revTPSS run on TiRuO₄ [Cmmm] finished: density of electronic states g(E) within roughly 0.4 eV on either side of the Fermi level = 0.497 states/eV per atom, spin polarization P close to the Fermi level = -46.16 %, largest single-site spin moment (m_max) = 1.172 μB
rev-vdW-DF2 run on Ta₂PdSe₆ [C2/m] finished: density of electronic states g(E) within roughly 0.4 eV on either side of the Fermi level = 0.203 states/eV per atom
DFT (PBE) run on NiCuAl [P3m1] finished: density of electronic states g(E) within roughly 0.4 eV on either side of the Fermi level = 0.600 states/eV per atom
DFT (PBE) run on Zr₂TiPtSi₄ [Pm], point defect Nb_Zr (15-fold site), Nb doping level: 12.5% finished: density of electronic states g(E) within roughly 0.4 eV on either side of the Fermi level = 0.533 states/eV per atom
DFT (PBEsol) run on TiCo2Al [P4/mmm], neutral Al-on-Ti antisite, 32-atom cell finished: density of electronic states g(E) within roughly 0.4 eV on either side of the Fermi level = 0.666 states/eV per atom
r2SCAN meta-GGA run on Co₂Cu [P3̄m1], point defect Fe_Co (site 1 of 4), Fe doping level: 12.5% finished: density of electronic states g(E) within roughly 0.4 eV on either side of the Fermi level = 0.658 states/eV per atom, spin polarization P close to the Fermi level = -59.30 %, net magnetic moment of the simulation cell (spin only) = 15.25 μB, largest single-site spin moment (m_max) = 2.816 μB
DFT (PBEsol) run on CuBi2 [I4/mcm], Ag substituting for Cu, 1 in 8 finished: density of electronic states g(E) within roughly 0.4 eV on either side of the Fermi level = 0.483 states/eV per atom
DFT (PBE) run on Ag5Bi [R32] finished: density of electronic states g(E) within roughly 0.4 eV on either side of the Fermi level = 0.314 states/eV per atom
r2SCAN meta-GGA run on MnNiP [P6̄2m], point defect Cu_Ni, Cu doping level: 16.7% finished: density of electronic states g(E) within roughly 0.4 eV on either side of the Fermi level = 0.581 states/eV per atom, net magnetic moment of the simulation cell (spin only) = 17.06 μB, largest single-site spin moment (m_max) = 2.981 μB
revPBE+D3(BJ) run on CuO [P4₂/mmc], point defect Cl_O, 12.5% Cl-doped, under +1% (001) epitaxial strain finished: density of electronic states g(E) within roughly 0.4 eV on either side of the Fermi level = 0.604 states/eV per atom
r2SCAN meta-GGA run on CoCu₂Al [P4mm], point defect Au_Cu (next to 2 Al, 4 Co and 8 Cu), 1-in-16 replacement finished: density of electronic states g(E) within roughly 0.4 eV on either side of the Fermi level = 0.519 states/eV per atom, spin polarization P close to the Fermi level = -32.40 %, net magnetic moment of the simulation cell (spin only) = 6.687 μB, largest single-site spin moment (m_max) = 0.997 μB
DFT (PBE) run on ordered ReS₁.₅Se₀.₅ [P3m1] finished: density of electronic states g(E) within roughly 0.4 eV on either side of the Fermi level = 0.730 states/eV per atom